Computed values

Formula, Symmetry, Case, Theory, Remark, Electron effective mass m* [m_0], experimental value
monoclinic Cu2SiS3, "Cc, #9", under 10 GPa pressure, PBEsol, -, 0.48, -
beta-tridymite silica, -, +2.25% [11-20]/[0001] shear strain, r2SCAN, -, 0.60, "SiO2 (amorphous): electron mass 0.5 m_e (film, tunnelling effective mass, thermally grown thin oxide, Fowler-Nordheim tunnelling)"
Si2C3, C2/m, +1% uniaxial strain along [100], GLLB-SC, -, 0.59, -
C24H16S2, P21/c, at 2 GPa, LDA, -, 2.14, -
Rb2LaInO4, "P2/m, #10", with the lattice vectors of Rb2LaYO4, vdW-DF-cx, -, 0.31, -
CsHgN3O6, "R3, #146", -, WC, -, 0.41, -
Bi2S2Se, "R3m, #160", -, HSE06+D3(BJ), -, 0.19, -
beryllium oxide, "P4_2/mnm, #136", "(100) in-plane biaxial strain of +3%, no out-of-plane cell relaxation", mBEEF, -, 0.56, -
niobium pentoxide, "P-1, #2", -, LMBJ, -, 1.21, "Nb2O5 (α): electron mass 4 m_e (oxygen-deficient, n-type, Seebeck effect)"
Ba2Hf2ZrO8, "C2/m, #12", -, TASK, -, 1.37, -
WMoO6, -, "sheet, +0.8% biaxial strain in its plane", LDA, -, 0.63, -
Mg2LaTaO6, "R-3, #148", -, r2SCAN, doubtful, 1.57, -
anti-Ruddlesden–Popper Ca4As2O, -, "biaxial ε_∥ = -1.5%, (100) plane", PBEsol, -, 0.25, -
TlTaO3, "Fd-3m, #227", -, PBEsol, -, 0.32, -
β-Zn2V2O7, C2/m, -, r2SCAN, "doubtful: the cells may differ in a second way, such as a distortion that only some of them made, so their differences needn't come from the stated change", 1.43, -
In4SeS3, "Cm, #8", -, MGGAC, -, 0.21, -